orthorhombic Al4PAs2Sb (Pmm2) by DFT-PBEsol → volume 23.7 Å³ per atom
monoclinic In3AlGa2S3Se3 (Cm) by rVV10 → volume 26.4 Å³ per atom
Ge2Bi2Te5 (R3m), -1% biaxial strain in the (0001) plane by rev-vdW-DF2 → volume 31.5 Å³ per atom
hexagonal ScGaO3 (P63/mmc), (0001) biaxial strain, ε = +1% by DFT-PBEsol → volume 11.1 Å³ per atom